We ran r²SCAN on O diffusion along the Σ19 (116)[1-10] symmetric tilt grain boundary in bcc Mo (remark: this method missed its lab check) and found that its E_m of interstitial O along [1-10] is 0.78 eV and its E_m of interstitial O along [33-1] is 2.67 eV.